homogeneous gas reaction in which BHBr<sub>2</sub> and AlH<sub>3</sub> swap ligands to yield BH<sub>2</sub>Br and AlH<sub>2</sub>Br by CCSD(T)//ωB97X-D3(BJ) (remark: not checked against measurements) -> ΔH<sub>rxn</sub> at 298 K -85.4 kJ/mol
platinum dialuminide in No. 225, vacancy-mediated Ni diffusion, on Al's site, paired with a vacancy of Al by optB86b-vdW on r2SCAN geometries (remark: not checked against measurements; activation energies built on it missed their lab check) -> diffusion barrier along [110] 1.11 eV, upper bound on the 3D migration barrier 1.12 eV, energy of the highest solute–vacancy exchange transition state above the lowest-energy solute–vacancy pair 1.11 eV
amorphous In-Ga-Zn oxide (In:Ga:Zn = 3:1:1), In atom (bonded to 6 O; 2.32 Å from the defect) at interstitial H (charge +1; as a hydroxyl; nearest metals In at 2.3 Å, In at 2.6 Å, In at 2.7 Å, In at 2.9 Å and In at 3.3 Å) by DFT (r2SCAN) (remark: such values missed their lab check, which had only other elements; a learned potential made the glass; includes a lasting rearrangement of the glass) -> ¹¹⁵In quadrupole coupling C_Q (eQV_zz/h) -97 MHz, EFG tensor asymmetry 0.60
TiB2 in P6/mmm, Nb migration by the vacancy mechanism, on Ti's site, paired with a vacancy of Ti by DFT (r2SCAN) (remark: this method missed its lab check; may not be converged with the cell's size) -> activation energy for diffusion with a frozen-in vacancy concentration 7.07 eV
missing nitrogen atom with 2 added hydrogen atoms near the interface of Si<sub>3</sub>N<sub>4</sub> with the polar faces of GaN, 1.5 Å into the amorphous Si3N4 from interface 1, the Ga face, (0001), of GaN against Si3N4 by hybrid DFT (HSE06) (remark: one site in one model; a metastable level; its rebonding leaves an atom further out short of a bond; this method missed its lab check) -> Fermi level position above the GaN VBM where the stable charge state changes between 0 and -1 2.26 eV
hydroxylated α-cristobalite SiO<sub>2</sub>(101) (single silanols, 4.9 OH/nm²), surface O atom (bonded to Si, and to V of the adsorbate; 0.3 Å below the adsorbate-free surface's top heavy atom) beside the adsorbed product of the step O-VO(OiPr)2* + H2O → O-V(OH)2(OiPr)2* (earlier: VO(OiPr)3 binds at O-H and loses OiPr as iPrOH), coverage 0.61 per nm² by r2SCAN ΔSCF on r2SCAN+rVV10 geometries (remark: its lab check passed, but had no case like this; the product may have lower forms) -> O 1s binding energy (referenced to the vacuum level of the adsorbate-free surface, calibrated to one measured line) 536.89 eV, binding energy offset of the oxygen 1s photoemission peak from the substrate's own peak -1.08 eV, initial-state contribution to the O 1s core-level shift relative to the substrate peak 0.04 eV, final-state relaxation term in BE(O 1s) − BE(substrate O 1s) -1.12 eV
non-crystalline In-Zn oxide of metal composition In:Zn = 1:5, Zn atom (bonded to 5 O; 2.33 Å from the defect) at interstitial H (charge +1; as a hydroxyl; nearest metals Zn at 2.2 Å, Zn at 2.3 Å, Zn at 2.5 Å, Zn at 2.8 Å and Zn at 2.9 Å) by DFT (r2SCAN) (remark: such values missed their lab check; a learned potential made the glass) -> ⁶⁷Zn quadrupole coupling constant (C_Q) 22.2 MHz, EFG tensor asymmetry 0.13
hafnium diboride in No. 191, Os in solid solution, rich limits set by the pure elements or spontaneous vacancies, ignoring other compounds by RPBE on r2SCAN geometries (remark: the same calculation in r2SCAN missed its lab check; may not be converged with the cell's size; this route is in doubt) -> Q (V_Hf mechanism, equilibrium, Hf-rich, from the most stable site) 8.87 eV, equilibrium E<sub>a</sub> for Hf-vacancy-assisted diffusion from the ground-state site, B-rich 5.94 eV
reaction AlH3(N(CH3)3)* → AlH2(N(CH3)3)* + H* on Rh(111) precovered with 1.3 hfac per nm², 1.57 nm² cell, hfac: hexafluoroacetylacetonate by harmonic transition-state theory on optB88-vdW//rev-vdW-DF2 (remark: the same calculation in rev-vdW-DF2 missed its lab check on clean surfaces' barriers; it may split as it lands; may be too fast, as any rise to the separated fragments isn't counted) -> log10 of the rate constant of the forward reaction in s⁻¹ at 200 °C 12.7, log10 of the rate constant of the forward reaction in s⁻¹ at 300 °C 12.8, log10 of the rate constant of the forward reaction in s⁻¹ at 400 °C 12.9
amorphous InGaZnO<sub>4</sub> with a low mass density of 4.75 g cm⁻³, In atom (with a share of the trapped electrons; neighbours O at 2.14, 2.16 and 2.18 Å; nearest metal In at 2.96 Å; 3.56 Å from the defect) at interstitial H (charge -1; as a hydroxyl; nearest metals In at 2.5 Å, Zn at 2.7 Å, Zn at 2.7 Å, In at 3.6 Å and Ga at 3.6 Å) by DFT (r2SCAN) (remark: not checked against measurements; a learned potential made the glass; metals trap two of the electrons, and in HSE06 such forms are almost never as stable as charge +1; without the cell's charged background, about 0.2 eV higher per unit of positive charge; with the core hole its sign may differ) -> initial-state indium 1s core-electron binding energy minus its mean value in the film without defects 0.23 eV, initial-state indium 1s core-electron binding energy minus that of the same atom without the defect 0.32 eV
monoclinic hafnium oxide, Ca–F defect pair (CaHf–FO), charge 0, spin 1/2, on the O site with 3 Hf at a mean 2.08 Å, about C1 symmetry, nucleus: Ca with 1 F at 2.23 Å and 6 O at 2.25 to 2.38 Å, part of the defect, 2.35 Å from the atom with the most spin by hybrid DFT (HSE06) (remark: this charge is never the stable one; the sign means little, as η is near 1) -> eQV_zz/h for ⁴³Ca 3.37 MHz, asymmetry parameter of the electric-field-gradient (EFG) tensor 0.94
hydroxylated α-Al<sub>2</sub>O<sub>3</sub>(0001) surface with 15.3 bridging OH groups per nm², band of the antisymmetric Si-C stretch of CH3 bonded to Si (mixed with the Al-O stretch of OH bonded to two Al; rock of CH3 bonded to Si; 2 modes per cell) at the reacting site before the step O-SiMe3* + ZnEt2 → O-ZnEt* + SiMe3Et (earlier: SiMe3(NMe2) binds at O-H and loses NMe2 as HNMe2), 1.4 nm² cell by r2SCAN+rVV10 (remark: such values missed their lab check in r2SCAN+rVV10) -> harmonic freq. (intensity-weighted avg.) 666 1/cm
magnesium oxide, Pb atom occupying a Mg lattice site (PbMg), charge 0, atom: Pb with 6 O at 2.33 to 2.34 Å, part of the defect by HSE06 ΔSCF on r2SCAN geometries (remark: such values missed their lab check, which had only other elements; the frozen core may make Pb's shifts too large) -> Pb 4f core-level binding energy shift relative to substitutional Pb on the Mg site in charge state +2 -2.63 eV
single H trapped at an O vacancy in amorphous In–Ti–O with an In:Ti cation ratio of 5:1, mean over 3 sites with 2 In + 1 Ti around the site by hybrid DFT (HSE06) (remark: a learned potential made the glass; not checked against measurements; in r2SCAN it would probably ionise first at some sites) -> min. single-hop energy barrier for hydroxyl formation from H bound to metal, charge state +1 0.87 eV
gallium arsenide, Sr atom occupying a Ga lattice site (SrGa), charge -1, Sr relaxed off the site by r2SCAN + T-matrix (remark: not checked against measurements; the defect's scattering is probably a little low; a charged defect's resonance can depend on the cell's size; rough, as an atom is too loosely held to be harmonic) -> lowest resonance frequency in phonon scattering from the phase shifts, including broad resonances 1.0 THz
phosphorus in No. 64, black-phosphorus-type structure, axes a < c < b, in tension along [010], other stresses relaxed by r2SCAN+rVV10 (remark: past the first instability in r2SCAN+rVV10) -> minimum P–P distance at maximum stress among atoms that are neighbors in the unstrained crystal 2.21 angstrom, largest separation of initially neighboring phosphorus atoms at the highest stress reached 2.26 angstrom